At the DFT (r2SCAN) level, Fr6H2Br3F (Cm) shows a volume per atom of 41.9 Å^3/atom. According to MACE-MPA-0 (machine-learned potential), the Hf-Zr-Ag compound HfZrAg (I4mm) has a volume per atom of 21.1 Å^3/atom. At the DFT (r2SCAN) level, the Ti-Ag compound TiAg8 (I4/mmm) shows a volume per atom of 17.3 Å^3/atom. At the DFT (PBEsol) level, In2Al2SeS3 (Cm) shows a volume per atom of 25.9 Å^3/atom.